Computed values

Within DFT-r2SCAN, BiCu₂VO₆ in P1̄ is found to have a magnitude of the spin contribution to the copper magnetic moment in the presence of SOC of 0.63 μB. Mg₆ZnFeO₈ in Cmmm was studied in r²SCAN+U, where its hole effective mass along [100] equals 18 m_e. HgBiSb in P2₁/m was studied in r²SCAN+rVV10, where its average atomic basin volume of mercury from Bader analysis equals 34.8 Å3, its average atomic basin volume of bismuth from Bader analysis equals 34.4 Å3 and its average atomic basin volume of antimony from Bader analysis equals 32.1 Å3. Within DFT-r2SCAN, Cu2ZrSb2O4Se2 in I4/mmm is found to have an E_f of -1.44 eV atom⁻¹. PdIn₆Ge₂ in P6̄2m was studied in DFT-r2SCAN, where its unscreened Drude plasma frequency ħω_p equals 5.88 eV, its smallest eigenvalue of the unscreened plasma frequency tensor equals 5.71 eV, its first (lowest) plasmon energy equals 12.42 eV, its negative of the ratio of the real to the imaginary part of the permittivity at 633 nm equals 0.90, its percentage of solar radiation absorbed by an opaque slab equals 21 % and its luminous transmittance T_lum for a 10 nm thin film equals 12 %. Eu₂NH in R3̄m was studied in DFT-HSE06, where its calculated band gap equals 0.48 eV. Y3Ni8Al in R3m was studied in DFT-r2SCAN, where its unscreened Drude plasma frequency ħω_p equals 2.59 eV, its smallest eigenvalue of the unscreened plasma frequency tensor equals 2.25 eV, its first (lowest) plasmon energy equals 14.16 eV, its negative of the ratio of the real to the imaginary part of the permittivity at 633 nm equals 0.22, its percentage of solar radiation absorbed by an opaque slab equals 39 % and its luminous transmittance T_lum for a 10 nm thin film equals 24 %. Within DFT-r2SCAN, ZnAl₈ in I4/mmm is found to have a calculated band gap of 0.00 eV.